Relaxed structures from a DFT study of interstitial Be at the 90° Shockley partial in Si (Fd-3m)

They can include metastable forms and reference structures, such as a clean host or a free molecule. Learned potentials proposed many of the starting structures, and made any amorphous part.

The defect in the dipole's cell (BeSi576), relaxed in r2SCAN:
577
Lattice="18.8433 -18.9121 -0.0004 21.0148 18.9121 -0.0003 0 0 15.3992" pbc="T T T"
Si 16.47 -12.984 0.039
Si 23.089 -12.987 0.043
Si 18.683 -12.196 0.035
Si 25.26 -12.15 0.037
Si 11.933 -9.853 0.028
Si 9.706 -5.792 0.045
Si 30.729 5.79 0.039
Si 32.958 6.662 0.042
Si 26.257 9.048 0.008
Si 28.496 9.849 0.033
Si 15.18 12.167 0.018
Si 21.759 12.212 0.033
Si 17.357 12.995 0.026
Si 23.974 13 0.045
Si 21.016 -16.149 0.093
Si 16.579 -15.341 0.074
Si 7.477 -6.662 0.05
Si 9.696 -3.375 0.067
Si 31.832 -2.916 0.073
Si 5.075 -2.748 0.103
Si 38.027 -0.389 0.132
Si 35.804 0.418 0.149
Si 35.389 2.762 0.077
Si 8.648 2.902 0.127
Si 30.75 3.376 0.052
Si 4.348 3.572 0.097
Si 17.272 15.343 0.066
Si 23.879 15.359 0.083
Si 19.445 16.159 0.076
Si 2.496 0.406 0.177
Si 4.749 -0.391 0.252
Si 31.466 -0.632 0.416
Si 9.09 0.623 0.529
Si 11.356 0.632 1.425
Si 29.276 -0.557 1.501
Si 15.732 -0.395 1.693
Si 24.618 0.412 1.685
Si 13.145 -3.476 1.824
Si 19.89 -3.542 1.832
Si 26.468 -3.547 1.818
Si 28.688 -2.824 1.811
Si 15.443 -2.742 1.821
Si 22.124 -2.737 1.824
Si 22.366 -0.384 1.761
Si 17.99 0.397 1.759
Si 18.277 2.746 1.819
Si 24.955 2.749 1.837
Si 11.774 2.914 1.784
Si 27.266 3.452 1.846
Si 13.987 3.602 1.804
Si 20.513 3.552 1.835
Si 14.052 5.941 1.844
Si 15.299 -9.838 1.925
Si 21.955 -9.835 1.919
Si 28.524 -9.786 1.869
Si 17.529 -9.053 1.916
Si 24.151 -9.022 1.91
Si 30.741 -6.762 1.869
Si 17.557 -6.691 1.876
Si 24.177 -6.675 1.874
Si 13.083 -5.858 1.878
Si 19.788 -5.9 1.87
Si 26.386 -5.893 1.854
Si 27.337 5.841 1.9
Si 20.627 5.911 1.871
Si 16.258 6.708 1.866
Si 22.861 6.702 1.883
Si 9.689 6.809 1.862
Si 16.283 9.052 1.903
Si 22.898 9.065 1.918
Si 11.905 9.83 1.87
Si 25.131 9.847 1.932
Si 18.48 9.855 1.914
Si 17.708 -16.14 2.01
Si 19.903 -15.345 2.011
Si 13.108 -13.017 1.969
Si 19.795 -12.989 1.966
Si 15.331 -12.206 1.96
Si 21.992 -12.191 1.961
Si 10.814 -9.035 1.955
Si 10.826 -6.628 1.958
Si 32.933 -5.984 1.95
Si 6.322 -5.889 1.979
Si 32.894 -3.658 1.998
Si 6.25 -3.516 2.016
Si 35.03 -2.771 1.996
Si 8.469 -2.649 2.027
Si 32.01 2.638 1.981
Si 5.444 2.772 2.033
Si 34.213 3.528 1.995
Si 7.57 3.667 2.04
Si 7.511 6 1.968
Si 29.596 6.609 1.953
Si 29.611 9.02 1.958
Si 18.449 12.208 1.952
Si 25.11 12.218 1.965
Si 20.646 13.004 1.962
Si 20.548 15.36 2.003
Si 22.744 16.154 2.015
Si 1.431 -0.397 2.097
Si 34.809 -0.41 2.086
Si 39.043 0.413 2.082
Si 32.6 0.329 2.183
Si 5.812 0.424 2.203
Si 8.09 -0.31 2.388
Si 12.369 -0.303 3.419
Be 29.652 0.321 3.505
Si 14.66 0.408 3.593
Si 25.39 -2.8 3.746
Si 12.023 -2.647 3.74
Si 25.472 -0.46 3.652
Si 19.059 -0.4 3.692
Si 21.307 0.411 3.702
Si 14.992 2.752 3.72
Si 17.214 3.542 3.747
Si 10.774 3.764 3.735
Si 18.637 -9.845 3.846
Si 25.231 -9.813 3.84
Si 14.165 -9.06 3.846
Si 20.851 -9.053 3.839
Si 27.427 -9.033 3.796
Si 14.193 -6.676 3.807
Si 20.872 -6.698 3.8
Si 27.431 -6.71 3.783
Si 29.646 -6.014 3.786
Si 16.447 -5.907 3.796
Si 23.084 -5.901 3.794
Si 29.654 -3.699 3.756
Si 23.165 -3.552 3.759
Si 16.543 -3.543 3.753
Si 18.803 -2.753 3.754
Si 28.334 2.658 3.818
Si 21.595 2.76 3.759
Si 23.857 3.551 3.767
Si 17.322 5.899 3.786
Si 23.966 5.913 3.804
Si 10.781 6.069 3.774
Si 12.999 6.749 3.773
Si 19.537 6.701 3.799
Si 26.221 6.676 3.82
Si 13.003 9.07 3.792
Si 19.572 9.059 3.835
Si 15.202 9.84 3.833
Si 21.787 9.852 3.847
Si 21.016 -16.149 3.945
Si 16.567 -15.35 3.929
Si 16.462 -12.991 3.891
Si 23.089 -12.986 3.893
Si 18.676 -12.203 3.886
Si 25.26 -12.148 3.887
Si 11.924 -9.868 3.877
Si 7.478 -6.661 3.898
Si 9.707 -5.792 3.894
Si 9.697 -3.374 3.915
Si 31.796 -2.87 3.908
Si 27.589 0.383 3.902
Si 35.373 2.753 3.936
Si 30.751 3.304 3.896
Si 4.347 3.573 3.948
Si 30.707 5.752 3.883
Si 32.945 6.636 3.89
Si 26.255 9.056 3.852
Si 28.496 9.85 3.88
Si 15.175 12.173 3.876
Si 21.759 12.212 3.883
Si 17.351 13.002 3.882
Si 23.974 12.999 3.894
Si 17.261 15.353 3.928
Si 23.879 15.359 3.935
Si 19.436 16.163 3.935
Si 5.074 -2.748 3.954
Si 37.981 -0.389 4.019
Si 2.495 0.405 4.032
Si 8.649 2.902 3.977
Si 31.546 -0.542 4.099
Si 4.749 -0.391 4.104
Si 35.731 0.4 4.061
Si 9.093 0.623 4.378
Si 11.359 0.632 5.274
Si 28.935 -0.552 5.524
Si 15.732 -0.395 5.544
Si 17.99 0.396 5.612
Si 24.558 0.415 5.628
Si 11.776 2.914 5.634
Si 28.523 -9.787 5.717
Si 30.738 -6.773 5.711
Si 17.553 -6.695 5.727
Si 24.158 -6.692 5.725
Si 13.083 -5.858 5.727
Si 19.784 -5.904 5.722
Si 26.364 -5.921 5.706
Si 26.425 -3.584 5.688
Si 13.146 -3.476 5.673
Si 19.884 -3.545 5.687
Si 28.632 -2.868 5.662
Si 15.443 -2.742 5.671
Si 22.116 -2.74 5.686
Si 22.326 -0.385 5.652
Si 18.277 2.745 5.67
Si 24.948 2.757 5.694
Si 27.248 3.521 5.739
Si 13.989 3.601 5.654
Si 20.512 3.552 5.687
Si 14.053 5.941 5.693
Si 20.627 5.911 5.721
Si 16.259 6.707 5.716
Si 22.86 6.702 5.733
Si 9.688 6.808 5.71
Si 11.905 9.822 5.714
Si 13.092 -13.029 5.822
Si 19.791 -12.993 5.817
Si 15.319 -12.215 5.809
Si 21.988 -12.197 5.812
Si 15.293 -9.845 5.776
Si 21.947 -9.843 5.769
Si 17.524 -9.058 5.766
Si 10.816 -9.033 5.804
Si 24.142 -9.035 5.761
Si 10.828 -6.627 5.806
Si 32.914 -5.957 5.794
Si 6.323 -5.89 5.828
Si 32.857 -3.619 5.846
Si 34.184 3.512 5.849
Si 27.325 5.889 5.755
Si 7.511 5.999 5.817
Si 29.598 6.611 5.803
Si 29.614 9.021 5.802
Si 16.283 9.051 5.752
Si 22.899 9.065 5.768
Si 25.131 9.847 5.781
Si 18.48 9.856 5.764
Si 18.447 12.209 5.802
Si 25.11 12.218 5.814
Si 20.645 13.004 5.813
Si 17.704 -16.143 5.862
Si 19.9 -15.348 5.862
Si 6.252 -3.516 5.865
Si 34.998 -2.755 5.856
Si 8.47 -2.649 5.876
Si 39.038 0.411 5.942
Si 31.963 2.637 5.867
Si 5.444 2.771 5.883
Si 7.571 3.667 5.889
Si 20.545 15.359 5.855
Si 22.742 16.152 5.866
Si 1.428 -0.399 5.951
Si 34.618 -0.411 5.988
Si 32.314 0.293 6.129
Si 5.815 0.424 6.052
Si 8.092 -0.31 6.237
Si 12.371 -0.304 7.27
Si 14.662 0.408 7.445
Si 27.912 0.38 7.401
Si 25.661 -0.385 7.515
Si 27.422 -9.046 7.646
Si 27.421 -6.727 7.632
Si 29.639 -6.047 7.627
Si 16.447 -5.905 7.648
Si 23.091 -5.888 7.646
Si 29.64 -3.744 7.594
Si 16.542 -3.542 7.605
Si 23.186 -3.532 7.614
Si 18.8 -2.753 7.61
Si 25.403 -2.736 7.6
Si 12.024 -2.647 7.59
Si 19.043 -0.4 7.557
Si 21.283 0.415 7.582
Si 28.376 2.691 7.642
Si 14.993 2.752 7.571
Si 21.59 2.763 7.615
Si 17.215 3.54 7.598
Si 23.852 3.554 7.624
Si 10.774 3.764 7.584
Si 17.323 5.897 7.635
Si 10.781 6.07 7.623
Si 12.999 6.749 7.622
Si 19.537 6.701 7.65
Si 13.002 9.07 7.641
Si 16.458 -12.993 7.74
Si 23.087 -12.99 7.743
Si 18.673 -12.204 7.735
Si 25.258 -12.154 7.737
Si 11.93 -9.856 7.728
Si 18.637 -9.844 7.696
Si 25.226 -9.821 7.69
Si 14.168 -9.053 7.696
Si 20.851 -9.05 7.689
Si 7.479 -6.662 7.746
Si 14.194 -6.672 7.658
Si 20.878 -6.692 7.652
Si 9.708 -5.792 7.743
Si 30.717 5.787 7.742
Si 23.962 5.916 7.658
Si 26.214 6.691 7.683
Si 32.95 6.656 7.742
Si 19.573 9.059 7.684
Si 26.252 9.066 7.708
Si 15.198 9.848 7.676
Si 28.498 9.849 7.729
Si 21.788 9.851 7.697
Si 15.167 12.185 7.715
Si 21.76 12.211 7.732
Si 17.345 13.006 7.729
Si 23.975 12.998 7.744
Si 21.016 -16.151 7.794
Si 16.559 -15.352 7.777
Si 9.698 -3.375 7.764
Si 31.768 -2.875 7.79
Si 5.076 -2.749 7.802
Si 35.362 2.752 7.787
Si 8.65 2.902 7.826
Si 30.727 3.371 7.758
Si 4.347 3.57 7.797
Si 17.249 15.357 7.775
Si 23.881 15.358 7.783
Si 19.426 16.162 7.783
Si 37.948 -0.393 7.86
Si 2.499 0.404 7.88
Si 35.682 0.395 7.903
Si 4.753 -0.392 7.953
Si 31.278 -0.599 8.13
Si 9.095 0.624 8.226
Si 11.359 0.633 9.123
Si 29.036 -0.595 9.169
Si 15.728 -0.394 9.401
Si 26.429 -3.58 9.524
Si 13.145 -3.475 9.524
Si 19.89 -3.542 9.538
Si 28.643 -2.887 9.498
Si 15.443 -2.741 9.524
Si 22.123 -2.735 9.536
Si 22.371 -0.384 9.493
Si 17.984 0.398 9.475
Si 24.619 0.414 9.459
Si 18.276 2.746 9.524
Si 24.954 2.756 9.545
Si 11.775 2.916 9.483
Si 13.988 3.603 9.503
Si 20.511 3.554 9.543
Si 14.052 5.942 9.543
Si 15.295 -9.841 9.626
Si 21.948 -9.842 9.618
Si 28.522 -9.791 9.568
Si 17.526 -9.056 9.616
Si 24.143 -9.034 9.61
Si 30.738 -6.779 9.561
Si 17.556 -6.693 9.578
Si 24.163 -6.69 9.574
Si 32.917 -5.971 9.647
Si 13.084 -5.856 9.578
Si 19.787 -5.901 9.573
Si 26.368 -5.919 9.553
Si 27.254 3.501 9.569
Si 20.626 5.912 9.573
Si 27.331 5.876 9.601
Si 16.258 6.709 9.561
Si 22.859 6.703 9.587
Si 9.688 6.805 9.561
Si 16.282 9.052 9.594
Si 22.899 9.065 9.619
Si 11.905 9.817 9.565
Si 18.479 9.856 9.611
Si 25.13 9.853 9.636
Si 18.447 12.21 9.647
Si 17.703 -16.143 9.708
Si 19.899 -15.348 9.709
Si 13.094 -13.022 9.672
Si 19.791 -12.993 9.665
Si 15.32 -12.212 9.66
Si 21.988 -12.196 9.661
Si 10.816 -9.029 9.655
Si 10.828 -6.624 9.657
Si 6.324 -5.89 9.677
Si 32.856 -3.639 9.702
Si 6.253 -3.517 9.713
Si 34.992 -2.759 9.708
Si 8.472 -2.649 9.725
Si 31.959 2.651 9.711
Si 5.446 2.77 9.732
Si 34.183 3.517 9.7
Si 7.572 3.666 9.739
Si 7.511 5.998 9.668
Si 29.597 6.624 9.658
Si 29.612 9.029 9.657
Si 25.111 12.221 9.665
Si 20.645 13.003 9.66
Si 20.546 15.359 9.699
Si 22.743 16.151 9.713
Si 1.424 -0.4 9.791
Si 39.03 0.409 9.774
Si 34.614 -0.414 9.852
Si 5.822 0.424 9.899
Si 32.317 0.303 10.005
Si 8.097 -0.31 10.085
Si 12.364 -0.302 11.12
Si 28.042 0.312 11.184
Si 25.744 -0.392 11.333
Si 14.652 0.41 11.296
Si 29.651 -3.736 11.444
Si 25.424 -2.735 11.443
Si 12.022 -2.646 11.44
Si 19.066 -0.398 11.405
Si 21.319 0.412 11.424
Si 14.99 2.754 11.422
Si 17.211 3.545 11.448
Si 10.774 3.763 11.435
Si 18.641 -9.84 11.546
Si 25.229 -9.818 11.54
Si 14.17 -9.05 11.547
Si 20.855 -9.046 11.539
Si 27.424 -9.041 11.495
Si 14.197 -6.669 11.508
Si 20.884 -6.688 11.501
Si 27.427 -6.721 11.48
Si 29.645 -6.041 11.476
Si 16.45 -5.902 11.498
Si 23.099 -5.883 11.495
Si 16.546 -3.539 11.455
Si 23.201 -3.527 11.461
Si 18.806 -2.75 11.459
Si 28.396 2.657 11.468
Si 21.599 2.763 11.465
Si 23.861 3.553 11.475
Si 17.32 5.901 11.484
Si 23.967 5.915 11.508
Si 10.78 6.069 11.475
Si 12.998 6.748 11.473
Si 19.535 6.703 11.499
Si 26.221 6.684 11.528
Si 13.002 9.069 11.493
Si 19.572 9.06 11.532
Si 15.202 9.834 11.524
Si 21.788 9.852 11.546
Si 21.019 -16.15 11.64
Si 16.565 -15.348 11.625
Si 16.463 -12.989 11.589
Si 23.089 -12.988 11.591
Si 18.677 -12.2 11.584
Si 25.26 -12.152 11.586
Si 11.932 -9.852 11.578
Si 7.478 -6.659 11.599
Si 9.707 -5.79 11.594
Si 9.697 -3.374 11.615
Si 31.786 -2.885 11.648
Si 5.078 -2.75 11.65
Si 35.37 2.756 11.633
Si 30.734 3.376 11.606
Si 4.349 3.572 11.645
Si 30.722 5.791 11.592
Si 32.953 6.661 11.592
Si 26.255 9.062 11.557
Si 28.497 9.854 11.582
Si 15.177 12.166 11.56
Si 21.76 12.211 11.58
Si 17.35 13.001 11.576
Si 23.976 12.998 11.595
Si 17.258 15.353 11.619
Si 23.882 15.357 11.631
Si 19.434 16.161 11.628
Si 37.968 -0.393 11.701
Si 2.507 0.406 11.716
Si 35.711 0.401 11.741
Si 8.649 2.901 11.677
Si 4.757 -0.392 11.795
Si 31.342 -0.605 12.03
Si 9.091 0.623 12.079
Si 29.09 -0.6 13.037
Si 11.355 0.633 12.976
Si 15.726 -0.394 13.244
Si 22.421 -0.383 13.334
Si 17.982 0.4 13.311
Si 24.695 0.405 13.293
Si 11.774 2.915 13.335
Si 28.523 -9.788 13.418
Si 30.74 -6.772 13.414
Si 17.56 -6.69 13.427
Si 24.17 -6.684 13.423
Si 13.083 -5.856 13.427
Si 19.793 -5.897 13.422
Si 26.376 -5.912 13.403
Si 26.446 -3.573 13.372
Si 13.144 -3.474 13.373
Si 19.899 -3.538 13.386
Si 28.664 -2.885 13.354
Si 15.441 -2.741 13.371
Si 22.137 -2.731 13.382
Si 18.275 2.748 13.37
Si 24.976 2.752 13.389
Si 27.277 3.486 13.401
Si 13.986 3.604 13.355
Si 20.511 3.555 13.387
Si 14.051 5.943 13.395
Si 20.626 5.913 13.421
Si 27.34 5.864 13.443
Si 16.257 6.708 13.414
Si 22.86 6.704 13.435
Si 9.688 6.807 13.411
Si 16.283 9.051 13.448
Si 11.905 9.823 13.417
Si 13.102 -13.016 13.52
Si 19.796 -12.989 13.515
Si 15.327 -12.207 13.509
Si 21.992 -12.192 13.51
Si 15.299 -9.837 13.475
Si 21.953 -9.838 13.468
Si 17.53 -9.052 13.466
Si 10.816 -9.029 13.505
Si 24.148 -9.029 13.46
Si 10.827 -6.624 13.507
Si 32.931 -5.994 13.491
Si 6.322 -5.89 13.529
Si 32.889 -3.67 13.539
Si 34.197 3.526 13.548
Si 7.511 5.999 13.518
Si 29.601 6.625 13.507
Si 29.613 9.029 13.507
Si 22.898 9.066 13.469
Si 25.132 9.846 13.487
Si 18.481 9.853 13.461
Si 18.451 12.205 13.495
Si 25.11 12.217 13.517
Si 20.648 13.002 13.508
Si 20.552 15.356 13.545
Si 17.713 -16.139 13.554
Si 19.907 -15.344 13.557
Si 6.251 -3.516 13.565
Si 35.013 -2.764 13.553
Si 8.469 -2.65 13.576
Si 1.447 -0.397 13.631
Si 39.068 0.417 13.604
Si 31.978 2.656 13.556
Si 5.444 2.771 13.582
Si 7.57 3.667 13.589
Si 22.747 16.152 13.56
Si 34.678 -0.412 13.69
Si 5.813 0.423 13.751
Si 8.09 -0.311 13.937
Si 32.41 0.32 13.854
Si 12.366 -0.304 14.97
Si 28.113 0.319 15.081
Si 14.656 0.409 15.144
Si 19.058 -0.399 15.237
Si 25.794 -0.394 15.195
Si 21.307 0.411 15.241
Si 27.427 -9.036 15.347
Si 27.433 -6.714 15.332
Si 29.649 -6.026 15.332
Si 16.449 -5.902 15.345
Si 23.104 -5.879 15.344
Si 29.672 -3.717 15.307
Si 16.544 -3.54 15.301
Si 23.208 -3.523 15.309
Si 18.803 -2.751 15.302
Si 25.434 -2.731 15.29
Si 12.022 -2.647 15.29
Si 28.414 2.661 15.315
Si 14.991 2.753 15.271
Si 21.598 2.761 15.307
Si 17.212 3.544 15.298
Si 23.862 3.549 15.312
Si 10.773 3.764 15.285
Si 17.321 5.9 15.336
Si 10.78 6.07 15.325
Si 19.536 6.703 15.349
Si 12.997 6.752 15.324
Si 13.001 9.074 15.345
Si 18.645 -9.837 15.396
Si 25.231 -9.815 15.39
Si 14.171 -9.05 15.396
Si 20.859 -9.042 15.388
Si 14.196 -6.669 15.356
Si 20.889 -6.685 15.351
Si 23.967 5.91 15.354
Si 26.226 6.664 15.375
Si 19.572 9.06 15.384
Si 15.203 9.836 15.379
Si 21.787 9.853 15.397
